* a-Si3N4 surface bearing 4.3 NH2 groups and 4.3 NH groups per nm², reaction [C2H4S2]H* + HfCl4 → [C2H4S2]HfCl3* + HCl at a full inhibitor layer of 1,2-ethanedithiol (bound by ethanedithiol + NH2* → C2H5S2* + NH3; 3.4 per nm²), lateral cell area: 1.16 nm²: HSE06-D3(BJ)//r2SCAN+rVV10 (remark: not checked against measurements; its edge-sharing tetrahedra may be unusually reactive; one patch of a glass that a learned potential made; the reference layer relaxed to a lower form; the slab has a lower form) transition-state level, with the zero of energy at the separated reactants -0.26 eV, activation barrier relative to the adsorbed state 1.07 eV, adsorbed-product state energy with respect to the isolated reactants -0.32 eV, reaction energy from the separated reactants to the separated products -0.10 eV
* bare Ru(0001), reaction [C5H9O2]* + Ru(tmm)(CO)3 → [C5H9O2]Ru(tmm)(CO)2* + CO (Ru(tmm)(CO)3 = tricarbonyl(trimethylenemethane)ruthenium) at a full inhibitor layer of pivalic acid (bound by tBuCOOH → C5H9O2* + ½ H2; 3.8 per nm²), less one molecule per cell,, 1.57 nm² cell: rev-vdW-DF2//r2SCAN+rVV10 (remark: not checked against measurements; from a constrained structure, not a true saddle; the products lie above the transition state) transition-state level, with the zero of energy at the separated reactants 0.64 eV
* a-HfO2 slab with 6.7 surface OH per nm², reaction [C4H9S]* + HfI4 → I* + [C4H9S]HfI3 at a full inhibitor layer of butanethiol (bound by BuSH + OH* → C4H9S* + H2O; 3.3 per nm²), less one molecule per cell,, lateral cell area: 1.19 nm²: ωB97M-V//r2SCAN+rVV10 (remark: not checked against measurements; from a constrained structure, not a true saddle; one patch of a glass that a learned potential made) transition-state level, with the zero of energy at the separated reactants -1.74 eV, activation barrier relative to the adsorbed state 0.14 eV
* amorphous SiO2 with 4.1 OH per nm², reaction [C6H4N3]* + MoO2Cl2 → Cl* + [C6H4N3]MoO2Cl at a full inhibitor layer of benzotriazole (bound by benzotriazole + OH* → C6H4N3* + H2O; 2.1 per nm²), less one molecule per cell,, 1.45 nm² cell: r2SCAN+rVV10 (remark: not checked against measurements; an unconfirmed saddle; one patch of a glass that a learned potential made; the reference layer relaxed to a lower form; the slab has a lower form) transition-state level, with the zero of energy at the separated reactants 0.70 eV, activation barrier relative to the adsorbed state 1.55 eV
* bare W(110), reaction MoCl5 → MoCl4* + Cl* at a full inhibitor layer of trimethylamine (bound by NMe3 → C3H8N* + ½ H2; 3.4 per nm²), less one molecule per cell,, 1.48 nm² cell: rev-vdW-DF2//r2SCAN+rVV10 (remark: not checked against measurements; an unconfirmed saddle) transition-state level, with the zero of energy at the separated reactants -4.16 eV, activation barrier relative to the adsorbed state -0.09 eV, change in transition-state energy due to the inhibitor (inhibited − uninhibited, most favorable site on each) 1.98 eV
* a-Al2O3 slab with 7.2 surface OH per nm², reaction Mo(MeCp)(CO)2(NO) → Mo(MeCp)(CO)(NO)* + CO (Mo(MeCp)(CO)2(NO) = dicarbonyl(methylcyclopentadienyl)(nitrosyl)molybdenum) at a full inhibitor layer of acetic acid (bound by AcOH + OH* → C2H3O2* + H2O; 5.4 per nm²), less one molecule per cell,, lateral cell area: 1.11 nm²: optB88-vdW//r2SCAN+rVV10 (remark: not checked against measurements; one patch of a glass that a learned potential made; the reference layer relaxed to a lower form; the slab has a lower form) transition-state level, with the zero of energy at the separated reactants 1.92 eV, activation barrier relative to the adsorbed state 3.06 eV, change in transition-state energy due to the inhibitor (inhibited − uninhibited, most favorable site on each) 1.88 eV, adsorbed-product state energy with respect to the isolated reactants 0.96 eV, reaction energy from the separated reactants to the separated products 1.20 eV
* TiN (100), bare, reaction [C2H6N]* + Ru(tmm)(CO)3 → [C2H6N]Ru(tmm)(CO)2* + CO (Ru(tmm)(CO)3 = tricarbonyl(trimethylenemethane)ruthenium) at a full inhibitor layer of bis(dimethylamino)dimethylsilane (bound by SiMe2(NMe2)2 → SiC4H12N* + C2H6N*; 1.1 per nm²), lateral cell area: 1.78 nm²: optB88-vdW//r2SCAN+rVV10 (remark: not checked against measurements; its electronic state is in doubt) transition-state level, with the zero of energy at the separated reactants 0.74 eV, activation barrier relative to the adsorbed state 1.59 eV
* clean Mo(110), reaction MoCp2H2 → C10H11Mo* + H* (by C-H scission; MoCp2H2 = bis(cyclopentadienyl)dihydridomolybdenum) at a full inhibitor layer of aniline (bound by aniline → C6H6N* + ½ H2; 2.6 per nm²), lateral cell area: 1.54 nm²: optB88-vdW//r2SCAN+rVV10 (remark: not checked against measurements; from a constrained structure, not a true saddle; the true top may be higher) transition-state level, with the zero of energy at the separated reactants 1.54 eV, activation barrier relative to the adsorbed state 2.40 eV, change in transition-state energy due to the inhibitor (inhibited − uninhibited, most favorable site on each) 4.10 eV